{"formula": "tantalum niobium titanium carbide (Ta3NbTi2C6)", "sg": "No. 156", "case": "neutral missing carbon atom (v_C) (site 2 of 6), 48 atoms/cell", "xc": "HSEsol", "density of states N(E) averaged over approximately E_F ± 0.4 eV [states/eV per atom]": 0.256}
{"formula": "rhodium silicide (Rh2Si)", "sg": "No. 62", "case": "(100)-oriented surface, t_film = 10.7 Å", "xc": "MACE-MPA-0 (machine-learned potential)", "surface energy [J m⁻²]": 2.3}
{"formula": "yttrium tantalum nitride (Y4TaN5)", "sg": "No. 79", "case": "arsenic substituting for nitrogen (As_N) (6-fold site), 1 out of 20", "xc": "PBEsol", "substitutional energy [eV]": 3.5}
{"formula": "cadmium zinc sulfide (Cd2ZnS3)", "sg": "No. 9", "xc": "HSE06", "cell volume per atom [Å^3/atom]": 24}
{"formula": "francium thallium tantalum oxide (Fr2TlTaO4)", "sg": "No. 44", "case": "neutral missing oxygen atom (v_O) (5-fold site), 32 atoms/cell", "xc": "SCAN+rVV10", "calculated widest gap in the density of states around E_F [eV]": 1.989, "calculated E_LUMO − E_HOMO [eV]": 1.750}
{"formula": "zinc aluminum telluride (ZnAl2Te4)", "sg": "No. 111", "case": "gallium substituting for zinc (Ga_Zn), 1 out of 4", "xc": "PBEsol", "remark": "doubtful: the moment doesn't fit the electron count, so bands are partly filled on this k-mesh", "net spin magnetic moment per cell [μB]": 0.878, "largest atomic spin magnetic moment [μB]": 0.170}
{"formula": "tantalum molybdenum sulfide (Ta4MoS10)", "sg": "No. 160", "case": "vanadium substituting for tantalum (site 4 of 4), doped with 8.33% vanadium", "xc": "BEEF-vdW", "remark": "doubtful", "density of states N(E) averaged over approximately E_F ± 0.4 eV [states/eV per atom]": 0.476, "spin polarisation in the vicinity of the Fermi level [%]": -3.66, "net spin magnetic moment per cell [μB]": 2.455}
{"formula": "intermetallic Pd4Cu5", "sg": "No. 139", "case": "(100)-oriented surface, t_film = 8.0 Å", "xc": "HISS", "remark": "doubtful: it includes the strain energy of another functional's geometry", "surface energy [J m⁻²]": 1.5}
{"formula": "Ca6Pt5Ag", "sg": "Cmmm", "case": "(010) surface, 22.0 Å film", "xc": "PBEsol", "remark": "doubtful: the k-mesh, or the interpolation on it, may be too coarse", "density of states N(E) averaged over approximately E_F ± 0.2 eV [states/eV per atom]": 0.203}
{"formula": "NNi2Si2Sr", "sg": "No. 139", "xc": "PBEsol+DMFT", "maximum long-time d-shell magnetic moment in the paramagnetic phase [μB]": 0.049, "maximum instantaneous local moment of a d shell [μB]": 0.974, "quasiparticle mass renormalization": 1.163}
{"formula": "manganese gold oxide (MnAuO3)", "sg": "No. 11", "case": "neutral missing oxygen atom (v_O) (next to 1 Au and 2 Mn), 30-atom supercell, referenced to the pure elements", "xc": "vdW-DF-cx", "remark": "not the ground state; doubtful: it includes the strain energy of another functional's geometry", "E_f [eV]": 2.4}
{"formula": "LaTiO3", "sg": "C2/m", "case": "(001) surface, 5.8 Å film", "xc": "PBEsol+DMFT", "maximum long-time d-shell magnetic moment in the paramagnetic phase [μB]": 0.071, "maximum instantaneous local moment of a d shell [μB]": 1.264}